First-principles data

Crystal & Space group & System & Method & Electron affinity [eV] \\
\hline
trigonal CsAgTeCl$_6$(11$\bar{2}$0) surface & P312, No. 149 & 6.9 Å film & HISS & 3.96 \\
tetragonal BaMgAsH(101) surface & P4/nmm, No. 129 & 11.9 Å film & PBEsol & 3.33 \\